{"compound": "gaseous NFCl2", "system": "name: dichlorofluoroamine", "method": "ωB97M-V//ωB97X-D3(BJ)", "N-centred 2p character of the orbital holding the additional electron in the fragmented anion [%]": 73, "Cl-centred 3p character of the orbital holding the additional electron in the fragmented anion [%]": 15, "F-centred 2p character of the orbital holding the additional electron in the fragmented anion [%]": 10, "excess-electron orbital RMS radius, dissociated anion [Å]": 1.2}